[PBEsol ΔSCF on r2SCAN+rVV10 geometries] clean monoclinic HfO2(-111) surface, C atom (bonded to O and 2 C) of intact adsorbed acetylacetone (enol), at a coverage of 0.76/nm² (remark: its lab check passed, but had no case like this; at best metastable, as a reacted form is lower): C 1s core-level binding energy (CLBE, from the surface's pre-adsorption vacuum level, aligned to one measured peak) = 291.81 eV
[r2SCAN+rVV10] otherwise H-covered Si(001)-2×1, reaction GeH3* + H* → GeH2* + H2(g) (elimination from an adsorbed fragment; the group's H leaves with the other site's H) at the two atoms of one dimer (Ge-GeH3 and Ge-H), 2.36 nm² cell (remark: not checked against measurements; the path's product lies well above the lowest): reaction energy to the separated products = 2.22 eV, energy change of reaction up to the adsorbed products = 2.16 eV, product desorption energy = 0.07 eV